Simulation summary

Crystal, System, Theory, d(Al–O) of the new bond in the product [Å]
OH-terminated α-cristobalite SiO2(101) with 4.9 OH nm⁻² as single silanols, "reaction O-H* + AlHMe2 → O-AlMe2* + H2 (first ligand exchange), cell area 1.63 nm²", r2SCAN+rVV10, 1.74